Calculated properties

Compound	Symmetry	System	Theory	Remark	Result
ZB AsGa	-	O(As)-H(i) pair, charge 0, C3v symmetry, local vibrational mode: the highest of 4, mainly a stretch of Ga-H	r²SCAN	the cell may be too small	proportion of the vibrational mode's kinetic energy localised on the hydrogen of the defect 0.99; angle between ⟨111⟩ and the displacement of the defect H atom 0 deg
rutile O2Sn	No. 136	Al(Sn)-N(O) pair, charge +4, C1 symmetry, local vibrational mode: the 6th highest of 6 found about its light atoms, in a phonon gap	r²SCAN	the defect has a further local mode, which wasn't calculated	proportion of the vibrational mode's kinetic energy localised on the aluminum of the defect 0.05
4H-CSi	-	Mg(Si)-V(C) pair, 4H polytype, charge -2, Cs symmetry, local vibrational mode: the 2nd highest of 3, mostly of atoms other than the defect's Mg, in a phonon gap	r²SCAN	-	fraction of the mode's kinetic energy on a C atom 2.10 Å from the defect's Mg atom (larger fraction of 2 such atoms) 0.31; mode KE fraction on one C at 2.10 Å from defect Mg (lower of 2 values) 0.23; proportion of the vibrational mode's kinetic energy localised on the magnesium of the defect 0.05
2H-S2W	-	C(S)-V(W) pair, 2H polytype, at the measured lattice, charge 0, C1 symmetry, local vibrational mode: the 4th highest of 6, mostly of atoms other than the defect's C	r²SCAN	may lie within the host's longitudinal optical band	kinetic energy distribution (KED) fraction for one sulfur atom in the vicinity of the defect 0.46; modal KE fraction (S neighbour, 1.80 Å from defect C) 0.12; modal KE fraction (S neighbour, 1.79 Å from defect C) 0.11; modal KE fraction (S neighbour, 1.81 Å from defect C) 0.08
wurtzite GaN	No. 186	Si(Ga)-V(Ga) pair, charge 0, C1 symmetry, local vibrational mode: the 5th highest of 7, in a phonon gap	r²SCAN	the ground state's spin is unsure	fractional contribution to the mode's kinetic energy from the 3rd largest contributor of 3 nitrogen atoms 1.80 Å from the defect's silicon 0.03; angle between the c axis and the displacement of the defect Si atom 89 deg
monoclinic O2Zr	-	N(O)-Ti(Zr) pair, charge +4, at a 3-fold site of O, C1 symmetry, local vibrational mode: the highest of 2, mainly a stretch of O-N	r²SCAN	-	proportion of the vibrational mode's kinetic energy localised on the nitrogen of the defect 0.60; modal KE fraction (O neighbour, 1.34 Å from defect N) 0.31; modal KE fraction (O neighbour, 1.39 Å from defect N) 0.08
zinc-blende AlAs	F-43m	O on As's site next to a vacancy of Al, charge -2, C3v symmetry, local vibrational mode: the 3rd highest of 4, in a phonon gap	r²SCAN	-	proportion of the vibrational mode's kinetic energy localised on the oxygen of the defect 0.49; proportion of the vibrational mode's kinetic energy carried by an Al neighbour 1.93 Å away from the O of the defect (greatest share of 3 such neighbours) 0.07; fractional contribution to the mode's kinetic energy from the 2nd largest contributor of 3 aluminum atoms 1.93 Å from the defect's oxygen 0.07; fractional contribution to the mode's kinetic energy from the 3rd largest contributor of 3 aluminum atoms 1.93 Å from the defect's oxygen 0.07; fraction of the mode's kinetic energy on a nearby As atom (largest contribution among 3 such atoms) 0.07; fraction of the mode's kinetic energy on a nearby As atom (2nd largest contribution among 3 such atoms) 0.07
wurtzite ZnO	P63mc	S on O's site, charge 0, C3v symmetry, local vibrational mode: the highest of 2, 2-fold degenerate, in a phonon gap	r²SCAN	-	proportion of the vibrational mode's kinetic energy localised on the sulfur of the defect 0.69; kinetic energy fraction of the mode localised on the largest contributor of the 3 Zn neighbours at 2.24 Å from the defect S 0.07; kinetic energy fraction of the mode localized on the 2nd largest contributor of the 3 Zn neighbors at 2.24 Å from the defect S 0.07; fraction of the mode's kinetic energy on a Zn atom 2.24 Å from the defect's S atom (3rd largest fraction among 3 such atoms) 0.07
o-HfO2	No. 29	Y(Hf)-H(i) pair, charge -2, C1 symmetry, local vibrational mode: the 2nd highest of 3	r²SCAN	-	proportion of the vibrational mode's kinetic energy localised on the hydrogen of the defect 0.95
cubic diamond (C)	-	C(i)-C(i) pair, charge -1, C1 symmetry, local vibrational mode: the 5th highest of 9 found about its light atoms	r²SCAN	-	E_kin(atom)/E_kin(mode) for one C at 1.43 Å from the defect C 0.21; squared mass-weighted eigenvector weight on the defect's C having the shorter C-C nearest-neighbor distance 0.12; E_kin(atom)/E_kin(mode) for one C at 1.40 Å from the defect C 0.12; E_kin(atom)/E_kin(mode) for one C at 1.28 Å from the defect C 0.08; E_kin(atom)/E_kin(mode) for one C at 1.36 Å from the defect C 0.05; squared mass-weighted eigenvector weight on the defect's C having the longer C-C nearest-neighbor distance 0.03
hafnium zirconium oxide HfZrO4	No. 7	C(O)-Ta(Hf) pair, polar orthorhombic phase, Hf and Zr in alternate (001) planes, charge +3, at a 3-fold site of O, C1 symmetry, local vibrational mode: the only one	r²SCAN	-	proportion of the vibrational mode's kinetic energy localised on the carbon of the defect 0.81; modal KE fraction (O neighbour, 1.49 Å from defect C) 0.09; modal KE fraction (O neighbour, 1.51 Å from defect C) 0.05
2H-Se2W	No. 194	P(Se)-V(W) pair, 2H polytype, at the measured lattice, charge -2, C1 but nearly Cs symmetry, local vibrational mode: the highest of 2	r²SCAN	the ground state's spin is unsure; may depend on the cell's size and k-points	proportion of the vibrational mode's kinetic energy localised on the phosphorus of the defect 0.82; squared amplitude of the normalized mass-weighted eigenvector on a Se atom 2.31 Å from the defect P 0.10; squared amplitude of the normalized mass-weighted eigenvector on a W atom 2.43 Å from the defect P 0.04; squared amplitude of the normalized mass-weighted eigenvector on a W atom 2.44 Å from the defect P 0.04; angle between the c axis and the displacement of the defect P atom 32 deg
wurtzite AlN	P63mc	Ca on Al's site next to interstitial H, charge +1, C1 symmetry, local vibrational mode: the 2nd highest of 3, a bend or wag of H across its bond to N	r²SCAN	-	proportion of the vibrational mode's kinetic energy localised on the hydrogen of the defect 0.91; modal KE fraction (N neighbour, 1.02 Å from defect H) 0.03; angle between the c axis and the displacement of the defect H atom 19 deg
zinc-blende SiGe	F-43m	P on Ge's site next to interstitial O, an ordered alloy, charge -1, C2v symmetry, local vibrational mode: the 7th highest of 8, in a phonon gap	r²SCAN	-	proportion of the vibrational mode's kinetic energy localised on the phosphorus of the defect 0.49; fraction of the mode's kinetic energy on a Si atom 1.72 Å from the defect's O atom (larger fraction of 2 such atoms) 0.10; mode KE fraction on one Si at 1.72 Å from defect O (lower of 2 values) 0.10; proportion of the vibrational mode's kinetic energy localised on the oxygen of the defect 0.03; angle between ⟨110⟩ and the displacement of the defect P atom 1 deg
B1 MgO	-	F(O)-H(i) pair, charge 0, C3v symmetry, local vibrational mode: the highest of 2, 2-fold degenerate	r²SCAN	-	proportion of the vibrational mode's kinetic energy localised on the hydrogen of the defect 0.97
cubic AsB	No. 216	C(As)-C(As) pair, charge 0, Cs symmetry, local vibrational mode: the 3rd highest of 12 found about its light atoms	r²SCAN	the structure may be metastable in r2SCAN; further local modes may be missing	E_kin(atom)/E_kin(mode) for the defect C farther from its nearest B 0.59; fraction of the mode's kinetic energy on a B atom 1.62 Å from the defect's C atom (larger fraction of 2 such atoms) 0.19; mode KE fraction on one B at 1.62 Å from defect C (lower of 2 values) 0.18; squared amplitude of the normalized mass-weighted eigenvector on a B atom 1.63 Å from the defect C 0.02; misalignment angle of the C motion relative to ⟨110⟩, defect C with the longer C–B nearest-neighbour distance 1 deg